Calculations on a Ta-for-Si substitution (Ta_Si) in 4H-SiC (site 2a, first coordination shell 4 × C, average site–C distance 1.88 Å) with HSE06 yield a nearest-neighbor Ta-C distance (charge state +1) of 2.01 Å, a Ta dopant offset from the lattice site at q = +1 of 0.05 Å, a nearest-neighbor Ta-C distance (charge state 0) of 2.02 Å, a Ta dopant offset from the lattice site at q = 0 of 0.17 Å, a nearest-neighbor Ta-C distance (charge state -1) of 2.06 Å and a Ta dopant offset from the lattice site at q = -1 of 0.30 Å.